First-principles data

a mean-field microkinetic model on optB88-vdW//rev-vdW-DF2 (worse than guessing on published processes) run on thermal ALD of Ru on Ru(0001) from Ru(PhEt)(chd), then HI, then H2, doses: 10 Pa for 2 s then 100 Pa for 10 s then 100 Pa for 10 s, with 5 s purges, PhEt: ethylbenzene, chd: 1,3-cyclohexadiene (remark: this model missed its lab check; the model has no sink for the precursor's carbon, so any that stays limits growth; no growth of Ru; that may be false, as this functional puts deposition too far uphill) finished: net Ru growth per cycle (100 °C) = 0.013 atoms/nm²